Crystal  Space group  Case  Method  Remark  Zr 3d BE shift vs. pristine crystal [eV]
monoclinic ZrO2  P21/c  C on O's site, charge -2, on the O site with 4 Zr at 2.15 to 2.27 Å, atom: Zr with 6 O at 2.09 to 2.30 Å and 1 C at 2.12 Å, 2.1 Å from the defect  PBEsol ΔSCF on r2SCAN geometries  such values missed their lab check, which had only other elements  -1.38